Computed values

Q: What does r2SCAN meta-GGA give for a neutral Ni vacancy (site 3 of 3) in Zr2PdNi3In2 in P-4m2 (32-atom cell)?
A: The average nearest-neighbor outward relaxation at the defect site is -0.010 angstrom and the max. displacement of host atoms is 0.028 angstrom.

Q: What does HSE06 hybrid DFT give for the In_Mg defect (11-fold site) in BaMg6Ag4 in P-6m2, no. 187 (1 out of 18)?
A: The N(E) within ~0.4 eV of EF is 0.466 states/eV per atom.

Q: What does r2SCAN+rVV10 give for a sheet of SnGeS3 in P21/c (2 layers)?
A: The electron affinity (EA) is 3.82 eV.

Task: estimate the HSE06 hybrid DFT result for the V_As^0 defect (site 3 of 3) in Ga2NAs in Pm, no. 6 (simulation box of 24 atoms).
Answer: N(E) within ~0.4 eV of EF 0.112 states/eV per atom

Task: estimate the PBEsol+SOC result for Ti3AlC2 in P63/mmc.
Answer: N(E) within ~0.4 eV of EF 0.332 states/eV per atom

Q: What does DFT-LDA give for the (10-10) surface plane of CaCu2Si in R-3m, no. 166 (thickness t = 4.7 Å)?
A: The WF is 3.28 eV.

Task: estimate the HISS+SOC result for Cs2SrPb2Se4 in C2/m, no. 12.
Answer: computed widest band gap in the vicinity of the Fermi level 1.709 eV and computed electronic gap between occupied and empty levels 1.709 eV

Q: What does DFT (PBEsol) give for the (100) surface plane of Cd2Hg2ZnS5 in I-4m2, no. 119 (thickness t = 8.1 Å)?
A: The computed smallest valence-to-conduction band gap at the same k-point is 1.182 eV.

Q: What does PET-MAD-S 1.6 (machine-learned potential) give for the (11-20) surface plane of lead metastannate in R-3c, no. 167 (thickness t = 11.6 Å)?
A: The E_surf is 1.18 J m⁻².

Task: estimate the PET-OMAD-S (machine-learned potential) result for the (001) surface of TaNbC2 in I41/amd (8.9 Å film).
Answer: E_surf 1.54 J m⁻²

Q: What does r2SCAN meta-GGA give for Pt substituting for Au in Heusler ZrAu2In in Fm-3m (1 in 16) (remark: doubtful)?
A: The ΔE_sub is -1.00 eV.

Task: estimate the r2SCAN meta-GGA result for a neutral Sn vacancy (site 2 of 4) in Sn2Ge5 in P1 (28-atom cell).
Answer: N(E) within ~0.4 eV of EF 0.244 states/eV per atom

Q: What does HISS give for CaZn4Ge3 in P4/mmm, no. 123?
A: The N(E) within ~0.4 eV of EF is 0.118 states/eV per atom.

Task: estimate the r2SCAN meta-GGA result for the (311) surface plane of molybdenum dioxide in Fm-3m, no. 225 (thickness t = 8.9 Å).
Answer: computed energy band gap 0.83 eV

Q: What does SevenNet-0+D3(BJ) (machine-learned potential) give for the S_Te defect in antimony telluroiodide in C2/m, no. 12 (1 out of 12)?
A: The ΔE_sub is -0.35 eV.

Q: What does DD-PBE0 give for BaH4P2O8 in Pccn?
A: The computed widest band gap in the vicinity of the Fermi level is 9.904 eV and the computed electronic gap between occupied and empty levels is 9.904 eV.